{"formula": "vacancy on the Si site near the interface of SiO2 on the polar faces of 4H-polytype SiC, model 4", "case": "1.3 Å into the 4H-SiC from interface 2, the C face, (000-1), of 4H-SiC against SiO2, at a site bonded to 4 C", "xc": "r2SCAN meta-GGA", "remark": "one site in one model; one charge is only metastable; the defect moves or rebonds away from this site; the same calculation in HSE06 missed its lab check", "ε(-1/-2) − E_VBM, 4H-SiC [eV]": 3.14, "ε(-2/-3) − E_VBM, 4H-SiC [eV]": 3.51}